Compound & Space group & System & Functional & Holes' conductivity mass on HSE06's bands [mₑ] \\
\hline
Mo2WSe2S4 & Cmcm, orthorhombic & - & a thermal average over PBEsol's bands (fitted to HSE06's) & 0.698 \\
WMoS4 & P-6m2 & carriers: holes & a thermal average over PBEsol's bands (fitted to HSE06's) & 0.599 \\
SiP & P63/mmc & carriers: holes & a thermal average over PBEsol's bands (fitted to HSE06's) & 0.502 \\
Bi2O2S & Pnnm & carriers: holes & a thermal average over PBEsol's bands (fitted to HSE06's, with spin-orbit coupling) & 0.960 \\
Al3LiGeSb2 & P3m1, trigonal & carriers: holes & a thermal average over PBEsol's bands (fitted to HSE06's, with spin-orbit coupling) & 0.342 \\
AgTmSe2 & P-3m1, trigonal & carriers: holes & a thermal average over PBEsol's bands (fitted to HSE06's) & 0.437 \\
AlCuTe2 & I-42d, tetragonal & carriers: holes & a thermal average over PBEsol's bands (fitted to HSE06's, with spin-orbit coupling) & 0.532 \\
ZnBe3Te4 & I-42m & carriers: holes & a thermal average over PBEsol's bands (fitted to HSE06's, with spin-orbit coupling) & 0.451 \\